Computed values

Mo4 Nb1 Ta1 (space group Cmmm) by DFT-r2SCAN => lowest ω_opt(Γ) (< 0 if imaginary) 162.4 cm-1
Au3Cu5 (space group Cmmm), at 12 GPa by DFT-r2SCAN => lowest ω_opt(Γ) (< 0 if imaginary) 67.40 cm-1
Co1 Si2 W1 Zr1 (space group I-4m2), +3% biaxial strain in the (110) plane, other dimensions held by DFT-HSE06 => lowest ω_opt(Γ) (< 0 if imaginary) 94.04 cm-1
2H-Si, +3% shear strain between [1-100] and [0001] by DFT-r2SCAN => lowest ω_opt(Γ) (< 0 if imaginary) 108.8 cm-1
Cu1 O3 Sr2 (space group Immm), -1% uniaxial strain along [001] by DFT-HSE06 => lowest ω_opt(Γ) (< 0 if imaginary) 118.8 cm-1
Al2 La1 Zn2 (space group P4/mmm) by optPBE-vdW => lowest ω_opt(Γ) (< 0 if imaginary) 110.0 cm-1
L21 NbRu2Al, +1.6% uniaxial strain along [001] by DFT-r2SCAN => lowest ω_opt(Γ) (< 0 if imaginary) 198.6 cm-1
Ga1 Hf2 Sb3 (space group P-4m2), at 6 GPa by DFT-HSE06 => lowest ω_opt(Γ) (< 0 if imaginary) 85.95 cm-1